DFT results

Within transition-state theory with Eckart tunneling on ωB97M-V//ωB97X-D3(BJ), the ligand-exchange pathway from SiCl4 + SiH3N(CH3)2 to SiCl3N(CH3)2 + SiH3Cl in the gas phase (remark: not checked against measurements; part of the path wasn't followed, so the barrier may be higher) is found to have a log10 of the reaction efficiency k/k_coll at 100 °C in the high-pressure limit of -16.3, a log10 of the reaction efficiency k/k_coll at 200 °C in the high-pressure limit of -14.2, a log10 of the reaction efficiency k/k_coll at 300 °C in the high-pressure limit of -12.9 and a log10 of the reaction efficiency k/k_coll at 400 °C in the high-pressure limit of -11.9.